Calculated properties

Hf substituting for Ga near the a-Al2O3/a-InGa3Zn2O8 interface, 2.2 Å into the amorphous InGa3Zn2O8 from interface 1 / r2SCAN meta-GGA (remark: one site in one model; shallow levels aren't counted) / stable charge state q for any E_F in the a-InGa3Zn2O8 gap 1 e
H interstitial near the amorphous HfO2/amorphous InGa3Zn2O8 interface, 1.1 Å into the amorphous InGa3Zn2O8 from interface 1, bonded to 1 O at charge +1, bonded to 2 Zn at charge -1 / r2SCAN meta-GGA (remark: one site in one model; shallow levels aren't counted) / stable charge state q for any E_F in the a-InGa3Zn2O8 gap 1 e